Ir1 Mn1 Rh1 Ta1 (space group I-4m2), Co_Mn, 1 in 8 / OFR2 / density of states within about 0.4 eV of the Fermi level: 0.776 states/eV per atom / spin polarisation near the Fermi level: -0.21 % / net spin moment of the cell: 0.897 μB / largest spin moment on one atom: 3.410 μB
In3 Pd2 (space group P-3m1), Pb_In (6-fold site), 3.7% Pb / r2SCAN+SOC / density of states within about 0.4 eV of the Fermi level: 0.266 states/eV per atom
In1 P1 Y2 (space group R-3m), neutral Y_In, 28-atom cell / WC / density of states within about 0.4 eV of the Fermi level: 0.647 states/eV per atom
C7 Ge1 Si7 Sn1 (space group P3m1), Al_Si (site 4 of 7), 1 in 21 / r2SCAN-L / density of states within about 0.4 eV of the Fermi level: 0.070 states/eV per atom
U2Ir2In (space group P4/mbm) / rVV10 / density of states within about 0.4 eV of the Fermi level: 2.068 states/eV per atom / spin polarisation near the Fermi level: 52.86 % / largest spin moment on one atom: 1.414 μB
Be1 P2 Sr2 (space group Cmc21), neutral Be_i, 30-atom cell / DFT-PBEsol / density of states within about 0.4 eV of the Fermi level: 0.204 states/eV per atom
Co1 Pt4 (space group I4/mmm), Ni_Co, 1 in 5 / DFT-r2SCAN / density of states within about 0.4 eV of the Fermi level: 1.078 states/eV per atom / spin polarisation near the Fermi level: -23.75 % / net spin moment of the cell: 15.13 μB / largest spin moment on one atom: 2.241 μB
Ru1 Sb1 Zr1 (space group F-43m), Pb_Sb, 25% Pb / WC / density of states within about 0.4 eV of the Fermi level: 1.138 states/eV per atom
Au1 Pt12 Sb3 (space group P4/mmm), Fe_Pt (site 1 of 5), 1 in 24 / DFT-PBEsol / density of states within about 0.4 eV of the Fermi level: 0.574 states/eV per atom / spin polarisation near the Fermi level: -12.13 % / net spin moment of the cell: 3.366 μB / largest spin moment on one atom: 3.223 μB
Hg1 La1 Pd1 (space group P31m), Zn_Pd (next to 6 Hg and 3 La), 1 in 9 / HSEsol / density of states within about 0.4 eV of the Fermi level: 0.539 states/eV per atom
Ga1 Ir1 O4 (space group I41md), neutral V_Ir, 24-atom cell / DFT-r2SCAN / density of states within about 0.4 eV of the Fermi level: 0.518 states/eV per atom
Mo1 N2 W1 Zr1 (space group Cc), neutral V_Zr, 30-atom cell / DFT-HSE06 / density of states within about 0.4 eV of the Fermi level: 0.298 states/eV per atom
Ir7 La3 Rh2 (space group R-3m) / DFT-PBEsol / density of states within about 0.4 eV of the Fermi level: 0.900 states/eV per atom
C2 N1 Ti3 (space group C2/m), Mo_Ti (site 2 of 2), 1 in 15 / HISS+SOC / density of states within about 0.4 eV of the Fermi level: 0.204 states/eV per atom
Al6 Nb1 Ti5 (space group Immm), neutral O_i, 36-atom cell / DFT-PBEsol / density of states within about 0.4 eV of the Fermi level: 0.741 states/eV per atom
Sc4AuGa3 (space group P4/mmm), neutral Au-on-Ga antisite (site 2 of 2), 32-atom cell / OFR2 / density of states within about 0.4 eV of the Fermi level: 0.632 states/eV per atom
Si4 Ti1 V1 (space group C2/m), neutral Vac_Ti, 36-atom cell / DFT-HSE06 / density of states within about 0.4 eV of the Fermi level: 0.258 states/eV per atom
ZrAg2In (space group P4mm), neutral Zr-on-Ag antisite (12-fold site), 32-atom cell / r2SCAN+SOC / density of states within about 0.4 eV of the Fermi level: 0.592 states/eV per atom
Au1 Cu1 In1 Sn3 (space group P3m1), Ga_Sn (site 4 of 6), 1 in 18 / DFT-HSE06 / density of states within about 0.4 eV of the Fermi level: 0.334 states/eV per atom
C6 Nb5 Ta2 Ti1 (space group Amm2) / r2SCAN+SOC / density of states within about 0.4 eV of the Fermi level: 0.420 states/eV per atom
Al1 Cu1 Mg2 (space group P4mm) / AM05 / density of states within about 0.4 eV of the Fermi level: 0.350 states/eV per atom
C1 Ti1 V1 (space group I-4m2), neutral Vac_C (next to 2 Ti and 4 V), 30-atom cell / DFT (LDA) (remark: doubtful: the average over energy may be far from the value at the Fermi level itself, and can even change the other way) / density of states within about 0.4 eV of the Fermi level: 0.717 states/eV per atom
Ta3NbMoS10 (space group R3m), neutral S vacancy (site 6 of 10), 45-atom cell / r2SCAN+D3(BJ) / density of states within about 0.4 eV of the Fermi level: 0.473 states/eV per atom
Cu4 Zn3 (space group R-3), Al_Zn, 8.33% Al / DFT-r2SCAN / density of states within about 0.4 eV of the Fermi level: 0.255 states/eV per atom
ZrNi2Ge3 (space group I4/mmm), As substituting for Ge (5-fold site), 1 in 12 / DFT (LDA) / density of states within about 0.4 eV of the Fermi level: 0.398 states/eV per atom
Nb1 O4 Sr2 (space group I4/mmm), neutral Ar_i, 35-atom cell / r2SCAN+D3(BJ) / density of states within about 0.4 eV of the Fermi level: 0.345 states/eV per atom
Co1 In4 (space group Pm-3m) / mBEEF / density of states within about 0.4 eV of the Fermi level: 0.425 states/eV per atom
Hf1 Nb1 Ni1 Si2 (space group C2/m), Mn_Ni, 1 in 6 / GAM / density of states within about 0.4 eV of the Fermi level: 0.521 states/eV per atom
C1 Co1 La1 (space group P42/mmc), neutral V_La, 24-atom cell / DFT-PBEsol (remark: doubtful) / density of states within about 0.4 eV of the Fermi level: 0.745 states/eV per atom
Ca2 Ni1 Pt3 Si4 (space group P-4m2), neutral V_Pt (4-fold site), 30-atom cell / DFT-HSE06 / density of states within about 0.4 eV of the Fermi level: 0.363 states/eV per atom
VTaO4 (space group I-4m2) / TM / density of states within about 0.4 eV of the Fermi level: 0.381 states/eV per atom / spin polarisation near the Fermi level: 92.46 % / largest spin moment on one atom: 1.820 μB
HfTa2SnSe8 (space group P2/m) / rVV10 / density of states within about 0.4 eV of the Fermi level: 0.230 states/eV per atom